When a neutral P interstitial in ZrCuSiP [P4/nmm] (32-atom cell, from the pure elements) is calculated with r²SCAN (remark: doubtful: it includes the strain energy of another functional's geometry), the formation energy is 3.9 eV.